r2SCAN meta-GGA predicts that L12 LaPd3 [Pm-3m, cubic] has a calculated band gap of 0.00 eV. As measured, it has a band gap of 0 eV (a metal, no gap).
HSE06 hybrid DFT predicts that Be3Ga2B2S9 [Cc, monoclinic] has a calculated band gap of 3.91 eV.
DFT (PBE) gives Al8C3N4 [R-3m, rhombohedral] a calculated band gap of 0.00 eV.
HSE06 hybrid DFT gives Li2Be2O3 [I213] a calculated band gap of 6.46 eV.
HSEsol gives TlBaBiF6 [P-6] a calculated band gap of 4.86 eV.
r2SCAN meta-GGA gives V2Se [P4/nmm] a calculated band gap of 0.00 eV.
r2SCAN meta-GGA gives Sc12Ru7 [Im-3, cubic] (treated as non-magnetic) a calculated band gap of 0.00 eV.
DD-r²SCANH with spin-orbit coupling predicts that cubic Rb2GeF6 has a calculated band gap of 13.07 eV.